DFT results

## otherwise H-terminated Si(001)-2×1, band of the Ge-H stretch of GeH2 bonded to two Si (the lower in wavenumber of 2 such; one mode per cell) at the reacting site before the step Cl* + H* → HCl(g) (with one atom from each of two neighbouring top atoms that aren't dimerised (GeH-Cl and GeH-H); each site atom also has an outer H), lateral cell size 2.4 nm²
rev-vdW-DF2 results
vibrational frequency in the harmonic approximation: 2002 cm^-1

## hydroxylated α-cristobalite SiO2(101) (single silanols, 4.9 OH/nm²), gain peak (mostly the O-H stretch of weakly hydrogen-bonded OH bonded to Si; the lower in wavenumber of 2 such) in the infrared difference spectrum (after less before, reacting groups only, field normal to the surface, 20 cm-1 line width) of the step O-H* + HfBr4 → O-HfBr3* + HBr, lateral cell size 1.6 nm²
r²SCAN+rVV10 results
remark: such values missed their lab check in r2SCAN+rVV10; the product may have lower forms
vibrational frequency in the harmonic approximation: 3628 cm^-1